Computed values

Formula	Symmetry	Case	Method	Result
diaboleite (H4Pb2CuO4Cl2)	-	biaxially strained by +2% in the (001) plane, cell otherwise fixed	DFT (PBEsol)	net magnetic moment μ 0.08 μB/atom
Ge3Si3N8	Pm, #6	-	PET-OMAD-S+D3(BJ) (machine-learned potential)	atomic volume 11.3 Å³/atom
antiperovskite Mn3ZnC	-	antiferromagnetic order between adjacent (111) planes	DFT (PBE)	atomic volume 11.3 Å³/atom
Y2Ti2O5Se2	I4/mmm	at 4 GPa	r2SCAN meta-GGA	cell parameter a 3.784 Å; unit cell dimension c 23.39 Å; density 5.072 g/cm³; mean nearest-neighbor separation 2.157 Å
SnSi3	P-4m2	-	HSE06 hybrid DFT	calculated lowest direct bandgap 1.084 eV
ScIn2AlN4	P4mm, #99	+0.8% strain applied along the [110] axis	DFT (PBE)	CBM effective mass 0.13 mₑ
Ru4GeSn3	R3, #146	-	SevenNet-l3i5 (machine-learned potential)	Voigt–Reuss–Hill shear modulus 37.06 GPa; VRH Young's modulus 101.5 GPa; c11 184.3 GPa; c12 108.1 GPa; c13 87.17 GPa; c33 227.8 GPa
Na3AsS4	I-43m	on the lattice of Na3PS4	DFT-LDA	ν_H 0.311; polycrystalline longitudinal sound velocity 4.447 km s⁻¹; aggregate shear-wave velocity V_S 2.330 km s⁻¹; Debye temperature (elastic) 287.2 K
Ga3InO6	Cm, #8	-	MACE-MPA-0 (machine-learned potential)	atomic volume 12.2 Å³/atom
K2InAs	P6_3/mmc, #194	-	DFT (PBEsol)	atomic volume 31.4 Å³/atom
zinc sulfide (ZnS)	P6_3mc, #186	ε_biax = +4.5% in the (0001) plane	MACE-MPA-0 (machine-learned potential)	strain-induced change in total energy 34.11 meV per atom; direction-averaged in-plane stress σ_ip (positive for tension) 5.539 GPa
TiSSe	P3m1, #156	-	optB88-vdW	atomic volume 20.8 Å³/atom